First-principles data

At the MS2 level, TaNbN2 (space group P-62m) (remark: doubtful: it includes the strain energy of another functional's geometry) shows a formation energy of -1.2 eV per atom.
At the PBEsol level, monoclinic Y₂HfTiN₂O₄ (space group No. 5) shows a formation energy of -2.8 eV per atom.
According to PET-OMat-S (machine-learned potential), orthorhombic NbTiSi (space group No. 69) has a formation energy of -0.6 eV per atom.
At the r2SCAN+D4 level, triclinic Na₂TlBiIBr₅ (space group No. 1) (remark: doubtful: it includes the strain energy of another functional's geometry) shows a formation energy of -1.3 eV per atom.
According to SCAN, tetragonal Ti₃NbC₂N₂ (space group No. 99) has a formation energy of -1.4 eV per atom.
At the SCAN+rVV10 level, InSnSb (space group P3m1) (remark: doubtful: it includes the strain energy of another functional's geometry) shows a formation energy of 0.0 eV per atom.
At the OFR2 level, rhombohedral Ta₂V₃Nb (space group No. 166) shows a formation energy of 0.0 eV per atom.
At the MACE-MPA-0 (machine-learned potential) level, Ta2MoNi (space group P4/mmm) shows a formation energy of -0.2 eV per atom.
According to r2SCAN+rVV10, tetragonal Al₄NP₂As (space group No. 115) (remark: doubtful: it includes the strain energy of another functional's geometry) has a formation energy of -0.7 eV per atom.
According to PET-MAD-S 1.6 (machine-learned potential), triclinic LiMg₃Sc₄Pt₄ (space group No. 2) has a formation energy of -1.0 eV per atom.
According to HSE06, hexagonal Hf₂BSe (space group No. 194) (remark: doubtful: it includes the strain energy of another functional's geometry) has a formation energy of -1.2 eV per atom.
According to r2SCAN+SOC, monoclinic Al₃Tl₂P₃S₃ (space group No. 6) has a formation energy of -0.6 eV per atom.
According to WC, trigonal BaPtBiO₆ (space group No. 149) (remark: doubtful: it includes the strain energy of another functional's geometry) has a formation energy of -1.2 eV per atom.
At the optB88-vdW level, Au3InBi2 (space group I4/mmm) shows a formation energy of 0.0 eV per atom.
At the r2SCAN+D3(BJ)-ATM level, tetragonal AgVGe (space group No. 129) shows a formation energy of 0.1 eV per atom.
At the HSE06 level, tetragonal Co₄Si (space group No. 87) shows a formation energy of -0.3 eV per atom.
According to r2SCAN+rVV10, LaCo2Ga2 (space group I4/mmm) has a formation energy of -0.3 eV per atom.
According to BLYP, trigonal Ba₃Zr₂SnO₉ (space group No. 164) (remark: doubtful: it includes the strain energy of another functional's geometry) has a formation energy of -3.2 eV per atom.
According to TM, rhombohedral In₃Al₂N₂P₃ (space group No. 160) (remark: doubtful: it includes the strain energy of another functional's geometry) has a formation energy of -0.2 eV per atom.
According to PBEsol, hexagonal MgSn₂ (space group No. 189) has a formation energy of -0.1 eV per atom.
At the WC level, hexagonal TaTiC₂ (space group No. 187) shows a formation energy of -0.1 eV per atom.
According to MS-B86bl, trigonal VSn₂S₂Se₄ (space group No. 156) (remark: doubtful: it includes the strain energy of another functional's geometry) has a formation energy of -0.4 eV per atom.
At the r2SCAN level, tetragonal BaFe₂PAs (space group No. 107) shows a formation energy of -0.6 eV per atom.
At the HSE06 level, tetragonal Ag₄CuAl₅ (space group No. 123) (remark: doubtful: it includes the strain energy of another functional's geometry) shows a formation energy of 0.0 eV per atom.